Calculated properties

[r2SCAN meta-GGA] Mg2CoNi3 (space group P63/mmc, No. 194): highest magnetic moment on any atom = 1.82 Bohr magnetons, magnetization = 0.39 T, spin polarization ratio at the Fermi energy (absolute value) = 39 %, E(lowest non-FM order) − E(FM) = 31 meV per magnetic atom
[r2SCAN meta-GGA] Ce4N3 (space group Pm-3m, No. 221) (remark: the magnetic order is undecided): highest magnetic moment on any atom = 0.68 Bohr magnetons, magnetization = 0.03 T, spin polarization ratio at the Fermi energy (absolute value) = 13 %, E(lowest non-FM order) − E(FM) = -11.5 meV per magnetic atom
[r2SCAN meta-GGA] Na7Ir8O24 (space group R3) (remark: the magnetic order is undecided): highest magnetic moment on any atom = 0.62 Bohr magnetons, magnetization = 0.02 T
[r2SCAN meta-GGA] RbTi2W3N6 (space group P-6m2) (remark: the magnetic order is undecided): highest magnetic moment on any atom = 0.30 Bohr magnetons, magnetization = 0.09 T, spin polarization ratio at the Fermi energy (absolute value) = 8 %, E(lowest non-FM order) − E(FM) = 0.0 meV per magnetic atom
[r2SCAN meta-GGA] Ta5WCrC5 (space group P4/nmm, No. 129): highest magnetic moment on any atom = 2.08 Bohr magnetons, magnetization = 0.00 T, spin polarization ratio at the Fermi energy (absolute value) = 0.00 %, E(lowest non-FM order) − E(FM) = -178 meV per magnetic atom
[r2SCAN+U] V4O9 (space group C2/m, No. 12) (remark: the magnetic order is undecided): highest magnetic moment on any atom = 0.68 Bohr magnetons, magnetization = 0.13 T, E(lowest non-FM order) − E(FM) = -1 meV per magnetic atom
[r2SCAN meta-GGA] TiFe4Co4 (space group I4/mmm, No. 139): highest magnetic moment on any atom = 2.89 Bohr magnetons, magnetization = 1.86 T, spin polarization ratio at the Fermi energy (absolute value) = 37 %, E(lowest non-FM order) − E(FM) = 207 meV per magnetic atom
[r2SCAN meta-GGA] CaGe38TcTe8Se32 (space group P1, No. 1): highest magnetic moment on any atom = 3.47 Bohr magnetons, magnetization = 0.00 T, E(lowest non-FM order) − E(FM) = -3 meV per magnetic atom
[r2SCAN meta-GGA] Mo20FeSi42 (space group Immm, No. 71): highest magnetic moment on any atom = 1.93 Bohr magnetons, magnetization = 0.00 T, spin polarization ratio at the Fermi energy (absolute value) = 0.00 %, E(lowest non-FM order) − E(FM) = -13 meV per magnetic atom
[r2SCAN meta-GGA] Na2BiCu4O8 (space group Ibam, No. 72): highest magnetic moment on any atom = 0.20 Bohr magnetons, magnetization = 0.00 T, spin polarization ratio at the Fermi energy (absolute value) = 0.00 %, E(lowest non-FM order) − E(FM) = -4.6 meV per magnetic atom
[r2SCAN+rVV10] SrLaMnAlO6 (space group P4/nmm, No. 129): highest magnetic moment on any atom = 2.40 Bohr magnetons, magnetization = 0.00 T, E(lowest non-FM order) − E(FM) = -17 meV per magnetic atom
[r2SCAN meta-GGA] K3CuF6 (space group Ia-3, No. 206) (remark: the magnetic order is undecided): highest magnetic moment on any atom = 1.22 Bohr magnetons, magnetization = 0.13 T, E(lowest non-FM order) − E(FM) = 0.0 meV per magnetic atom
[r2SCAN meta-GGA] Mn5Si (space group C2/m, No. 12): highest magnetic moment on any atom = 3.44 Bohr magnetons, magnetization = 0.08 T, spin polarization ratio at the Fermi energy (absolute value) = 38 %
[r2SCAN+rVV10] Co3Bi2S2 (space group I213, No. 199): highest magnetic moment on any atom = 0.99 Bohr magnetons, magnetization = 0.25 T, spin polarization ratio at the Fermi energy (absolute value) = 27 %, E(lowest non-FM order) − E(FM) = 11 meV per magnetic atom
[r2SCAN meta-GGA] CoIr14Ga15Al (space group R3m) (remark: the magnetic order is undecided): highest magnetic moment on any atom = 0.52 Bohr magnetons, magnetization = 0.00 T, spin polarization ratio at the Fermi energy (absolute value) = 0.00 %, E(lowest non-FM order) − E(FM) = -2 meV per magnetic atom
[r2SCAN+U] Ni15InAlSi7O32 (space group Cm, No. 8): highest magnetic moment on any atom = 1.71 Bohr magnetons, magnetization = 0.00 T, E(lowest non-FM order) − E(FM) = -3 meV per magnetic atom